Relaxed structures from a DFT study of Li on Ga's site at the perfect basal screw dislocation in GaN (P63mc)

They can include metastable forms and reference structures, such as a clean host or a free molecule. Learned potentials proposed many of the starting structures, and made any amorphous part.

The defect in the dipole's cell (Ga287LiN288), relaxed in r2SCAN:
576
Lattice="16.6421 -15.5336 1.5917 16.5744 15.5336 -1.592 0 0 12.7345" pbc="T T T"
N 23.272 7.445 -0.684
Ga 10.359 8.084 -0.639
N 12.192 7.449 -0.49
Li 15.939 8.092 -0.487
Ga 21.428 8.089 -0.512
N 21.439 10.045 -0.494
Ga 12.208 10.67 -0.499
N 21.428 4.878 -0.404
Ga 12.218 5.498 -0.424
N 17.81 7.445 -0.394
N 15.898 10.149 -0.408
Ga 17.732 10.662 -0.396
N 15.902 4.867 -0.311
Ga 17.738 5.548 -0.32
N 17.744 12.639 -0.321
Ga 15.896 13.246 -0.3
N 12.202 2.256 -0.187
Ga 21.399 2.93 -0.244
N 17.723 2.272 -0.134
Ga 15.894 2.921 -0.146
N 15.928 -0.321 0.139
Ga 17.755 0.329 0.115
N 21.444 -0.32 0.204
Ga 12.24 0.313 0.181
N 3.861 2.274 0.208
Ga 29.743 2.91 0.196
N 17.768 -2.905 0.325
Ga 15.93 -2.269 0.301
Ga 23.25 0.352 0.276
N 12.247 -2.92 0.392
Ga 21.46 -2.271 0.419
N 10.429 -0.326 0.379
N 25.999 2.247 0.351
Ga 10.414 -2.27 0.535
N 23.296 -2.893 0.628
Ga 7.61 2.903 0.56
N 7.611 4.853 0.61
Ga 26.05 5.49 0.631
N 10.406 -5.5 0.656
Ga 23.306 -4.848 0.653
N 27.007 -5.497 0.935
Ga 6.701 -4.85 0.94
N 9.426 7.443 0.944
Ga 24.203 8.086 0.887
N 6.694 -2.893 0.966
Ga 24.214 2.905 1.035
N 24.221 4.853 0.985
Ga 9.442 5.49 0.961
Ga 27.017 -2.269 1.058
N 20.523 7.465 1.107
Ga 13.118 8.101 1.089
N 13.13 10.04 1.103
Ga 20.508 10.678 1.115
N 28.849 -2.915 1.2
Ga 4.856 -2.272 1.175
N 27.035 -0.323 1.214
N 9.393 2.247 1.242
N 13.138 4.846 1.194
Ga 20.496 5.52 1.19
Ga 18.661 8.092 1.159
N 18.673 10.051 1.19
Ga 14.981 10.662 1.179
Ga 6.646 0.349 1.318
N 18.665 4.867 1.278
Ga 14.981 5.475 1.27
N 14.889 7.394 1.338
N 14.969 12.631 1.284
Ga 18.663 13.266 1.277
N 4.839 -0.319 1.391
Ga 28.846 0.315 1.41
N 20.469 2.273 1.388
Ga 13.133 2.903 1.396
Ga 18.645 2.924 1.435
N 32.535 -0.325 1.456
Ga 1.147 0.322 1.481
N 14.969 2.268 1.463
N 15.001 -13.267 1.725
N 18.685 -0.318 1.731
Ga 15 0.32 1.713
Ga 20.508 0.34 1.747
Ga 18.68 -12.615 1.753
N 13.176 -0.325 1.79
N 28.811 2.261 1.777
Ga 4.795 2.925 1.84
N 18.697 -10.664 1.913
Ga 15.015 -10.033 1.922
N 15.009 -2.911 1.909
Ga 18.692 -2.267 1.909
Ga 26.984 2.907 1.946
N 13.181 -10.677 1.988
Ga 20.534 -10.023 1.998
N 15.009 -8.083 1.994
Ga 18.694 -7.44 2.009
N 18.697 -5.49 2
Ga 15.01 -4.86 1.996
N 20.529 -2.903 2.012
Ga 13.171 -2.273 1.957
N 24.293 -0.312 2.019
Ga 9.446 0.318 1.962
N 6.591 2.243 2.025
N 20.533 -8.074 2.094
Ga 13.169 -7.449 2.063
N 13.173 -5.5 2.078
Ga 20.537 -4.855 2.072
N 9.467 -8.091 2.237
N 9.466 -2.907 2.168
Ga 24.246 -2.256 2.23
N 26.997 4.85 2.182
Ga 6.663 5.489 2.191
Ga 24.232 -7.448 2.297
N 24.239 -5.493 2.267
Ga 9.473 -4.858 2.261
N 7.637 -5.493 2.51
Ga 26.078 -4.856 2.514
Ga 7.642 -2.257 2.547
N 23.279 7.444 2.504
Ga 10.359 8.086 2.546
N 26.068 -2.905 2.608
N 10.388 4.851 2.594
Ga 23.271 5.492 2.588
N 12.205 7.45 2.7
Ga 21.441 8.095 2.675
N 21.443 10.049 2.693
Ga 12.209 10.669 2.691
N 3.928 -2.9 2.769
Ga 29.776 -2.274 2.82
N 7.689 -0.312 2.758
Ga 26.051 0.319 2.816
N 23.197 2.242 2.755
Ga 10.379 2.907 2.832
N 21.431 4.876 2.78
Ga 12.222 5.497 2.761
N 17.751 7.459 2.783
Ga 15.927 8.104 2.79
N 15.905 10.047 2.782
Ga 17.746 10.682 2.783
Ga 21.401 2.928 2.939
N 15.911 4.852 2.879
Ga 17.745 5.508 2.86
N 17.737 12.635 2.862
Ga 15.896 13.265 2.885
N 2.079 -0.314 3.048
N 29.781 -0.323 2.988
Ga 3.903 0.338 3.032
N 12.204 2.26 3.001
Ga 15.896 2.908 3.042
Ga 31.608 0.317 3.064
N 17.727 2.269 3.051
N 17.757 -13.262 3.322
Ga 15.926 -12.621 3.332
N 15.928 -0.319 3.323
Ga 17.757 0.326 3.299
N 21.445 -0.32 3.388
Ga 12.241 0.316 3.367
N 3.861 2.275 3.392
Ga 29.743 2.91 3.379
N 15.938 -10.671 3.5
Ga 17.774 -10.027 3.51
N 17.768 -2.904 3.509
Ga 15.93 -2.269 3.485
Ga 23.251 0.351 3.459
N 26 2.247 3.535
N 21.463 -10.658 3.592
Ga 12.253 -10.035 3.604
N 17.771 -8.077 3.594
Ga 15.931 -7.444 3.586
N 15.934 -5.494 3.589
Ga 17.772 -4.854 3.583
N 12.247 -2.919 3.576
Ga 21.46 -2.271 3.603
N 10.43 -0.325 3.563
N 12.242 -8.085 3.662
Ga 21.464 -7.443 3.7
N 21.468 -5.49 3.68
Ga 12.245 -4.866 3.675
Ga 10.414 -2.269 3.719
Ga 7.61 2.903 3.744
Ga 10.401 -7.451 3.815
N 10.406 -5.499 3.84
Ga 23.307 -4.848 3.837
N 23.297 -2.893 3.811
N 7.613 4.853 3.793
Ga 26.052 5.49 3.815
N 23.3 -8.09 3.869
N 27.009 -5.498 4.119
Ga 6.704 -4.847 4.125
Ga 9.445 5.489 4.146
N 9.432 7.443 4.127
Ga 24.207 8.086 4.073
N 6.695 -2.892 4.151
Ga 27.018 -2.269 4.242
Ga 24.215 2.904 4.218
N 24.222 4.853 4.169
N 20.508 7.463 4.28
Ga 13.14 8.088 4.298
N 13.138 10.036 4.287
Ga 20.508 10.681 4.299
N 28.85 -2.918 4.385
Ga 4.857 -2.271 4.36
N 27.036 -0.324 4.398
N 9.393 2.248 4.426
N 13.149 4.86 4.379
Ga 14.986 5.502 4.449
Ga 20.502 5.515 4.373
N 14.979 7.454 4.377
Ga 18.67 8.097 4.364
N 18.668 10.049 4.37
Ga 14.977 10.677 4.371
Ga 6.646 0.35 4.502
N 18.666 4.872 4.462
N 14.974 12.627 4.461
Ga 18.66 13.267 4.461
N 4.84 -0.318 4.575
N 32.536 -0.316 4.64
Ga 28.847 0.316 4.595
N 14.969 2.268 4.649
N 20.469 2.274 4.572
Ga 13.137 2.913 4.582
Ga 18.646 2.923 4.62
Ga 1.149 0.327 4.665
N 15.001 -13.266 4.908
Ga 18.68 -12.614 4.935
N 18.685 -0.317 4.917
Ga 15 0.321 4.898
Ga 20.509 0.34 4.931
N 13.176 -0.324 4.974
N 28.811 2.262 4.961
Ga 4.795 2.925 5.023
N 18.697 -10.663 5.096
Ga 15.015 -10.032 5.105
N 15.009 -2.91 5.093
Ga 13.171 -2.273 5.141
Ga 18.692 -2.266 5.093
Ga 9.446 0.319 5.146
Ga 26.985 2.907 5.129
N 13.181 -10.676 5.172
Ga 20.534 -10.022 5.182
N 15.009 -8.082 5.178
Ga 13.169 -7.448 5.247
Ga 18.694 -7.44 5.192
N 18.697 -5.489 5.184
Ga 15.01 -4.859 5.179
N 20.529 -2.902 5.195
N 24.293 -0.312 5.203
N 6.591 2.243 5.208
N 20.533 -8.073 5.277
N 13.173 -5.5 5.261
Ga 20.537 -4.855 5.256
N 9.47 -8.091 5.422
Ga 9.475 -4.856 5.445
N 9.466 -2.906 5.352
Ga 24.246 -2.256 5.413
N 26.997 4.85 5.366
Ga 6.663 5.489 5.374
Ga 24.234 -7.448 5.48
N 24.24 -5.493 5.45
N 7.639 -5.492 5.695
Ga 26.078 -4.856 5.699
Ga 7.643 -2.256 5.732
N 23.273 7.445 5.685
Ga 10.366 8.084 5.734
N 26.068 -2.906 5.792
N 10.389 4.851 5.778
Ga 23.272 5.491 5.771
N 7.689 -0.311 5.942
N 23.197 2.243 5.939
Ga 12.222 5.501 5.948
N 12.206 7.452 5.88
Ga 21.434 8.093 5.857
N 21.439 10.047 5.875
Ga 12.21 10.667 5.874
N 3.925 -2.899 5.951
Ga 29.778 -2.273 6.002
Ga 26.051 0.319 5.999
Ga 10.379 2.908 6.016
N 21.431 4.877 5.965
Ga 17.742 5.512 6.046
N 17.744 7.461 5.961
Ga 15.907 8.097 5.971
N 15.902 10.045 5.96
Ga 17.742 10.681 5.97
N 17.736 12.633 6.044
Ga 21.401 2.928 6.124
N 15.905 4.866 6.057
Ga 15.896 13.264 6.068
N 2.078 -0.315 6.231
N 29.783 -0.323 6.171
Ga 3.903 0.338 6.215
Ga 31.608 0.321 6.248
N 12.205 2.263 6.184
N 17.724 2.275 6.234
Ga 15.893 2.918 6.226
N 17.757 -13.259 6.506
Ga 15.926 -12.621 6.515
N 15.928 -0.318 6.507
Ga 17.756 0.33 6.482
N 21.445 -0.319 6.572
Ga 12.242 0.319 6.55
Ga 23.251 0.351 6.643
N 3.861 2.275 6.575
Ga 29.743 2.911 6.563
N 15.938 -10.671 6.684
Ga 17.774 -10.027 6.693
N 17.768 -2.903 6.693
Ga 15.93 -2.268 6.669
N 10.431 -0.324 6.747
N 26 2.247 6.718
N 21.463 -10.657 6.775
Ga 12.254 -10.035 6.788
N 12.243 -8.085 6.846
N 17.771 -8.077 6.777
Ga 15.932 -7.444 6.769
N 15.934 -5.494 6.773
Ga 17.772 -4.854 6.767
N 12.248 -2.918 6.76
Ga 21.46 -2.27 6.786
Ga 21.464 -7.442 6.883
N 21.468 -5.49 6.863
Ga 12.246 -4.866 6.859
Ga 10.415 -2.268 6.902
Ga 7.61 2.903 6.928
N 23.301 -8.091 7.05
Ga 10.402 -7.451 6.999
N 10.407 -5.499 7.024
Ga 23.307 -4.848 7.02
N 23.296 -2.893 6.994
N 7.612 4.853 6.976
Ga 26.051 5.49 6.998
N 27.01 -5.498 7.302
Ga 6.703 -4.848 7.308
N 6.693 -2.892 7.333
Ga 9.443 5.49 7.329
N 9.423 7.443 7.306
Ga 24.205 8.086 7.255
Ga 27.019 -2.269 7.425
Ga 24.215 2.905 7.402
N 24.222 4.853 7.353
Ga 4.856 -2.271 7.543
N 14.975 7.457 7.543
N 20.503 7.464 7.46
Ga 13.135 8.084 7.487
N 13.135 10.036 7.47
Ga 20.506 10.679 7.483
N 28.851 -2.918 7.566
N 27.036 -0.324 7.581
N 9.393 2.248 7.609
N 13.147 4.862 7.565
N 18.664 4.874 7.644
Ga 14.984 5.511 7.639
Ga 20.5 5.516 7.558
Ga 18.66 8.097 7.554
N 18.666 10.048 7.553
Ga 14.975 10.672 7.556
N 14.972 12.625 7.641
Ga 18.66 13.265 7.645
Ga 6.646 0.35 7.686
N 4.839 -0.319 7.758
N 32.536 -0.318 7.823
Ga 1.149 0.326 7.848
Ga 28.847 0.316 7.777
N 14.969 2.272 7.832
N 20.467 2.276 7.756
Ga 13.137 2.917 7.767
Ga 18.644 2.926 7.805
N 15.001 -13.264 8.092
Ga 18.68 -12.613 8.119
N 18.685 -0.315 8.1
Ga 15.001 0.324 8.082
Ga 20.508 0.341 8.115
N 28.811 2.261 8.145
N 13.177 -0.323 8.157
Ga 4.795 2.925 8.207
N 18.698 -10.663 8.279
Ga 15.016 -10.033 8.289
N 15.009 -2.91 8.276
Ga 13.172 -2.272 8.325
Ga 18.691 -2.266 8.277
Ga 9.446 0.319 8.329
Ga 26.985 2.907 8.312
N 13.181 -10.676 8.356
Ga 20.535 -10.022 8.365
N 15.01 -8.082 8.362
Ga 13.17 -7.448 8.431
Ga 18.695 -7.44 8.376
N 13.173 -5.5 8.445
N 18.697 -5.489 8.367
Ga 15.01 -4.859 8.363
Ga 20.537 -4.854 8.439
N 20.529 -2.902 8.379
N 24.293 -0.311 8.386
N 6.59 2.243 8.392
N 20.534 -8.073 8.461
N 9.466 -2.906 8.535
N 26.997 4.85 8.55
N 9.468 -8.091 8.604
N 24.238 -5.492 8.633
Ga 9.474 -4.857 8.628
Ga 24.246 -2.255 8.596
Ga 6.663 5.489 8.558
Ga 24.232 -7.448 8.663
N 7.638 -5.492 8.877
Ga 26.076 -4.856 8.881
Ga 7.642 -2.256 8.915
N 23.273 7.444 8.866
Ga 10.355 8.085 8.913
N 26.067 -2.905 8.974
N 10.386 4.85 8.961
Ga 23.27 5.492 8.955
Ga 21.432 8.093 9.038
N 3.924 -2.9 9.134
N 7.689 -0.311 9.126
N 23.196 2.243 9.122
N 21.429 4.878 9.148
Ga 12.22 5.506 9.134
N 12.18 7.453 9.055
N 17.737 7.463 9.145
N 15.899 10.045 9.139
N 21.44 10.047 9.056
Ga 12.205 10.667 9.056
Ga 29.777 -2.275 9.185
Ga 26.051 0.319 9.182
Ga 10.379 2.908 9.199
N 15.904 4.865 9.242
Ga 17.737 5.517 9.233
Ga 15.885 8.088 9.176
Ga 17.737 10.674 9.158
N 17.735 12.631 9.228
Ga 15.896 13.26 9.249
Ga 21.399 2.93 9.308
N 2.078 -0.316 9.414
N 29.782 -0.323 9.354
Ga 3.902 0.337 9.399
Ga 31.607 0.319 9.431
N 12.204 2.261 9.366
N 17.722 2.274 9.418
Ga 15.891 2.923 9.411
N 17.757 -13.26 9.689
Ga 15.926 -12.621 9.698
N 15.928 -0.319 9.69
Ga 12.241 0.318 9.734
Ga 17.755 0.33 9.666
Ga 29.743 2.91 9.746
N 21.444 -0.319 9.755
Ga 23.25 0.352 9.827
N 3.861 2.274 9.759
N 15.938 -10.671 9.868
Ga 17.774 -10.027 9.877
N 12.247 -2.919 9.943
N 17.768 -2.904 9.876
Ga 15.93 -2.268 9.853
N 10.431 -0.325 9.93
N 25.999 2.247 9.902
N 21.462 -10.658 9.959
Ga 12.253 -10.035 9.971
N 12.242 -8.085 10.03
N 17.772 -8.077 9.961
Ga 15.932 -7.444 9.953
N 15.934 -5.494 9.956
N 21.467 -5.489 10.047
Ga 12.245 -4.866 10.042
Ga 17.772 -4.854 9.951
Ga 21.46 -2.27 9.97
Ga 21.464 -7.442 10.067
Ga 10.415 -2.269 10.086
Ga 7.609 2.903 10.111
N 23.299 -8.09 10.235
Ga 10.4 -7.451 10.182
N 10.406 -5.5 10.207
Ga 23.306 -4.848 10.204
N 23.296 -2.893 10.178
N 7.611 4.852 10.16
Ga 26.05 5.49 10.182
Ga 24.202 8.085 10.438
N 27.004 -5.496 10.484
Ga 6.702 -4.848 10.491
N 6.694 -2.892 10.516
N 24.221 4.853 10.536
Ga 9.442 5.49 10.511
N 9.422 7.443 10.494
Ga 27.017 -2.269 10.607
Ga 24.214 2.905 10.586
N 20.509 7.465 10.637
N 13.125 10.04 10.649
N 28.848 -2.916 10.748
Ga 4.856 -2.272 10.726
N 13.143 4.854 10.748
Ga 20.493 5.521 10.741
N 14.918 7.443 10.678
Ga 13.143 8.082 10.655
N 18.669 10.048 10.734
Ga 14.974 10.653 10.744
Ga 20.504 10.676 10.666
N 27.035 -0.324 10.765
N 9.392 2.246 10.792
N 18.661 4.869 10.825
Ga 14.978 5.547 10.821
Ga 18.644 8.09 10.754
N 14.967 12.631 10.82
Ga 18.661 13.263 10.827
N 4.839 -0.319 10.941
Ga 6.646 0.349 10.869
N 20.467 2.275 10.939
Ga 13.137 2.915 10.949
N 32.536 -0.319 11.006
Ga 1.149 0.324 11.031
Ga 28.846 0.315 10.96
N 14.968 2.268 11.014
Ga 18.643 2.927 10.989
N 15.002 -13.266 11.276
Ga 18.68 -12.614 11.303
N 13.176 -0.326 11.34
N 18.684 -0.317 11.283
Ga 15 0.322 11.265
Ga 20.508 0.341 11.298
N 28.811 2.26 11.328
Ga 4.795 2.925 11.391
N 13.181 -10.676 11.539
N 18.697 -10.663 11.463
Ga 15.016 -10.033 11.473
Ga 20.534 -10.022 11.549
N 15.009 -8.083 11.545
Ga 15.01 -4.86 11.546
N 15.009 -2.911 11.46
Ga 13.172 -2.274 11.508
Ga 18.691 -2.266 11.46
Ga 9.445 0.318 11.512
Ga 26.984 2.907 11.496
N 20.533 -8.074 11.645
Ga 13.169 -7.449 11.614
Ga 18.694 -7.44 11.56
N 13.173 -5.5 11.628
N 18.697 -5.49 11.551
Ga 20.537 -4.855 11.623
N 20.529 -2.902 11.562
N 24.293 -0.311 11.57
N 6.59 2.242 11.575
N 9.465 -2.907 11.719
N 26.996 4.849 11.733
Ga 6.662 5.489 11.742
N 9.467 -8.091 11.788
Ga 24.231 -7.448 11.848
N 24.237 -5.493 11.818
Ga 9.473 -4.858 11.811
Ga 24.245 -2.255 11.781
N 7.637 -5.493 12.061
Ga 26.076 -4.856 12.064
Ga 7.642 -2.257 12.099
N 10.384 4.849 12.145
Ga 23.268 5.492 12.138
N 26.068 -2.905 12.159
N 3.926 -2.901 12.317
N 7.688 -0.312 12.309
N 23.196 2.243 12.305
Ga 29.774 -2.275 12.367
Ga 26.05 0.319 12.366
Ga 10.378 2.906 12.381
N 29.781 -0.323 12.538
N 2.078 -0.316 12.597
Ga 3.903 0.337 12.582
Ga 31.608 0.315 12.617
N 17.757 -13.261 12.873
Ga 15.926 -12.622 12.883
N 15.938 -10.672 13.051
N 21.462 -10.658 13.143
Ga 17.774 -10.027 13.061
N 17.771 -8.077 13.145
Ga 15.931 -7.444 13.137
N 15.934 -5.494 13.14
Ga 17.772 -4.855 13.134
Ga 12.253 -10.035 13.155
N 12.242 -8.085 13.213
N 21.467 -5.49 13.231
Ga 12.245 -4.867 13.226
Ga 21.463 -7.443 13.252
N 23.299 -8.091 13.42
Ga 10.4 -7.451 13.365
